## amorphous ternary oxide containing indium and zinc in a mole ratio of 5 to 1, In atom (bonded to 5 O; 2.42 Å from the defect) at an O vacancy (charge +2; the missing O was bonded to 4 In; nearest metals In at 2.1 Å, In at 2.4 Å, In at 2.6 Å, In at 3.1 Å and In at 3.1 Å)
r²SCAN results
remark: not checked against measurements; a learned potential made the glass; without the cell's charged background, about 0.2 eV higher per unit of positive charge; with the core hole its sign may differ
initial-state In 1s core-level binding energy shift relative to the In average in the defect-free film: 0.10 eV
initial-state indium 1s core-electron binding energy minus that of the same atom without the defect: 0.33 eV

## reaction SiH3N(CH3)2* → N(CH3)2* + SiH3* on Ni/Si-terminated NiSi(111) precovered with 1.9 dmap per nm², 1.54 nm² cell, dmap: 1-dimethylamino-2-propoxide
harmonic transition-state theory on RPBE//rev-vdW-DF2 results
remark: an adsorbed state may be short-lived; the layer has a lower arrangement that the search missed; may be too fast, as any rise to the separated fragments isn't counted
log10 of the forward rate constant in s⁻¹ at 200 °C: 7.0
log10 of the forward rate constant in s⁻¹ at 300 °C: 8.0
log10 of the forward rate constant in s⁻¹ at 400 °C: 8.8

## SiO<sub>2</sub> on the Si<sub>3</sub>N<sub>4</sub> substrate, Si atom (bonded to 3 O at 1.60 to 1.62 Å and 1 N at 1.69 Å; 4.2 Å from the defect's centre; 0.4 Å into the amorphous SiO2 from the interface) at interstitial O (charge 0; 0.5 Å into the amorphous Si3N4 from the interface) in a stack
HSE06 ΔSCF results
remark: atoms' shifts narrowly missed their lab check; one small model of the interface; the frozen core made Si's shifts 12% too large in test molecules; includes this model's interface dipole
Si 2p chemical shift from the average binding energy in the bulk-like region of the amorphous Si<sub>3</sub>N<sub>4</sub> in the absence of the defect: 0.65 eV

## gas-phase dissociative ionization e⁻ + AsMe2(NHtBu) → AsMe2⁺ + NHtBu + 2 e⁻
r²SCAN-D4//ωB97X-D3(BJ) results
remark: not checked against measurements
minimum energy thermochemically required for the reaction at 0 K: 10.42 eV